Computed values

formula	system	theory	result
gaseous Si(SiMe3)F3⁺	doublet, cation of: trifluoro(trimethylsilyl)silane	ωB97X-D3(BJ)	Hirshfeld charge of the silicon centre 0.69 e; Hirshfeld charge on the trimethylsilyl ligand 0.68 e; Hirshfeld (stockholder) charge of each F atom -0.12 e; Hirshfeld spin population on the central Si atom 0.38; Hirshfeld spin population on the trimethylsilyl ligand 0.46; Hirshfeld spin population on each F atom 0.06
gaseous i-Si4H10⁻	doublet, anion of: isotetrasilane	ωB97X-D3(BJ)	Hirshfeld charge of the silicon centre -0.12 e; Hirshfeld net atomic charge of the lone H substituent at the central Si -0.10 e; least positive Hirshfeld charge on one silyl ligand -0.30 e; most positive Hirshfeld charge on one silyl ligand -0.18 e; Hirshfeld spin population on the central Si atom 0.33; spin population (Hirshfeld) of the terminal hydrogen attached to the central silicon 0.01
gaseous Si(OSiH3)	name: (siloxo)silicon	ωB97X-D3(BJ)	Hirshfeld charge of the silicon centre 0.17 e; Hirshfeld charge on the siloxo ligand -0.17 e; Hirshfeld spin population on the central Si atom 0.89; Hirshfeld spin population on the siloxo ligand 0.11
gaseous SiH(SiH3)2⁺	singlet, cation of: hydridobis(silyl)silicon	ωB97X-D3(BJ)	Hirshfeld charge of the silicon centre 0.49 e; Hirshfeld net atomic charge of the lone H substituent at the central Si -0.01 e; Hirshfeld charge on each silyl ligand 0.26 e